Crystal & Space group & Case & Method & Result \\
\hline
CdMoNbC & P-3m1, No. 164 & - & MS0 & E_f -0.11 eV/atom \\
NiAs-type AlAs & P63/mmc, No. 194 & -2% biaxial strain in the (0001) plane & AM05 & density of states N(E) averaged over approximately E_F ± 0.2 eV 0.231 states/eV per atom; Fermi-surface average of v_F 6.301 10⁵ m/s; mean biaxial stress (tension positive) -3.201 GPa \\
K2NiBr4 & I4/mmm & - & DFT (PBEsol) & calculated VBM–CBM gap 0.00 eV \\
Sn2VHfS8 & P3m1, No. 156 & no spin & HSE06+D3(BJ) & density of states N(E) averaged over approximately E_F ± 0.4 eV 0.190 states/eV per atom; total energy referenced to the ferromagnetically initialised calculation 801.1 meV per V atom \\
CrB-type VB & Cmcm, No. 63 & -0.75% uniaxial strain along [100] & DFT (LDA) & density of states N(E) averaged over approximately E_F ± 0.2 eV 0.312 states/eV per atom; Fermi-surface average of v_F 4.028 10⁵ m/s \\
CrRbS2O8 & P-3, No. 147 & - & DD-r²SCANH & maximum atom-resolved spin moment 2.882 Bohr magnetons \\
VNiGe & I4/mmm, No. 139 & - & DFT (LDA) & atomic volume 12.7 Å^3/atom \\
Al4Co6Rh3Ag3 & Cm, No. 8 & - & MACE-MPA-0 (machine-learned potential) & E_f -0.14 eV/atom \\